Calculated properties

Within r2SCAN+SOC, an IrRhZnSn(110) slab [F-43m] (slab thickness = 6.6 Å) is found to have a D(E) averaged from about 0.2 eV below to about 0.2 eV above E$_{F}$ of 0.554 states/eV per atom.